DFT results

Q: What does N12 give for Bi2SSe2 (space group R-3m, #166) (remark: doubtful: it includes the strain energy of another functional's geometry)?
A: The enthalpy of formation is -0.36 eV atom⁻¹.

Q: What does HSE06 give for Ba2Bi2O7 (space group Imma)?
A: The enthalpy of formation is -1.63 eV atom⁻¹.

Task: estimate the MS0 result for Cd2Ge2PSbAs2 (space group C2).
Answer: enthalpy of formation -0.05 eV atom⁻¹

Task: estimate the MACE-MPA-0 (machine-learned potential) result for Ti3NbAl4 (space group Pm, #6).
Answer: enthalpy of formation -0.36 eV atom⁻¹